Calculated properties

Task: estimate the r²SCAN result for a Ga atom (bonded to 5 O; 3.85 Å from the defect) at an O vacancy holding one H (charge -1; as H on metal; the missing O was bonded to 3 In; nearest metals In at 1.6 Å, In at 2.1 Å, In at 2.2 Å, Ga at 2.9 Å and Ga at 3.5 Å) in amorphous InGaZnO4 generated with a cooling rate of 3 K/ps (remark: not checked against measurements; a learned potential made the glass; metals trap two of the electrons, and in HSE06 such forms are almost never as stable as charge +1; without the cell's charged background, about 0.2 eV higher per unit of positive charge; with the core hole its sign may differ).
Answer: initial-state Ga 1s core-level shift (CLS) from the mean Ga binding energy in the defect-free film 0.12 eV and initial-state chemical shift of the Ga 1s XPS binding energy from the same atom's defect-free value 0.07 eV